{"compound": "a-H0.2N33.2Si66.6 (2.9 g/cc)", "method": "r2SCAN+rVV10", "remark": "a learned potential made the glass; this method failed its lab check; its conductivities tend to be low", "vibrational thermal conductivity at 100 K in the Allen–Feldman model [W/m-K]": 0.447, "vibrational thermal conductivity at 150 K in the Allen–Feldman model [W/m-K]": 0.661, "vibrational thermal conductivity at 200 K in the Allen–Feldman model [W/m-K]": 0.803, "vibrational thermal conductivity at 250 K in the Allen–Feldman model [W/m-K]": 0.896, "vibrational thermal conductivity at 400 K in the Allen–Feldman model [W/m-K]": 1.03, "vibrational thermal conductivity at 500 K in the Allen–Feldman model [W/m-K]": 1.08}
{"compound": "a-HfO2–Al2O3–La2O3 (54 mol% HfO2, 24.1 mol% Al2O3, 21.9 mol% La2O3)", "method": "r2SCAN+rVV10", "remark": "a learned potential made the glass; this method failed its lab check; its conductivities tend to be low", "vibrational thermal conductivity at 600 K in the Allen–Feldman model [W/m-K]": 0.900}